1. Y6As3TeS2 (No. 12), neutral missing S atom, 36 atoms/cell: r2SCAN+SOC mean density of states in a window of roughly ±0.4 eV centred on E_F 0.341 states/eV per atom
2. HgZn2Se2Te (P3m1): r2SCAN+rVV10 ΔE_f -0.52 eV atom⁻¹
3. SnSiC4N8 (P-43m): r²SCAN (remark: doubtful) reciprocal of the direction-averaged inverse hole effective mass 1.410 m0
4. CuSbTe (No. 62), (001) surface, t_film = 9.0 Å: MACE-MPA-0 (machine-learned potential) surface energy per unit area 0.63 J/m^2
5. Pb5CdSe3Te3 (No. 1), neutral missing Pb atom (next to 1 Se and 5 Te), 24 atoms per supercell, pure elements as reference: optB86b-vdW (remark: doubtful: it includes the strain energy of another functional's geometry) E_form 2.00 eV
6. Ni5Al (No. 189): EAM (force field) Hill-averaged shear modulus G_H 65.39 GPa, E_VRH 173.4 GPa, elastic stiffness constant C11 274.1 GPa, elastic stiffness constant C12 159.4 GPa, elastic stiffness constant C13 86.51 GPa, elastic stiffness constant C33 288.4 GPa
7. MnFe5Ni (No. 160), substitutional Co impurity at the Fe site (site 4 of 5), x_Co = 20%: r²SCAN cell parameter a 2.583 Å, unit-cell parameter c 43.48 Å, average distance from the dopant site to its 12 nearest neighbors 2.542 Å, relative change in volume per atom 0.222 %
8. B5P2AsSb2 (No. 44), substitutional Te impurity at the Sb site (site 1 of 2), 1 of 10 replaced: r²SCAN calculated max. energy gap near E_F 0.716 eV, calculated HOMO-LUMO gap 0.000 eV